Simulation summary

crystal & case & method & remark & lg of the substrate-to-substrate uptake rate ratio, W(110) divided by SiO$_2$, T = 150 °C & lg of the substrate-to-substrate uptake rate ratio, W(110) divided by SiO$_2$, T = 250 °C & lg of the substrate-to-substrate uptake rate ratio, W(110) divided by SiO$_2$, T = 350 °C \\
\hline
bare tungsten(110) versus amorphous SiO$_2$, OH coverage 4.1 nm⁻² & initial uptake of Hf(NO3)4 after the inhibitor bis(dimethylamino)dimethylsilane (100 Pa; a full layer wherever it stays), partial pressure of the precursor: 10 Pa & transition-state theory on r2SCAN+rVV10 (no better than guessing on published processes) & this method missed its lab check on sticking probabilities; first steps on ideal surfaces, not a film's selectivity; one patch of a glass that a learned potential made; the slab has a lower form; this approach missed its lab check on selectivity; uptake on SiO2 is rough; uptake on W(110) may be too high & 10.2 & 8.8 & 8.2 \\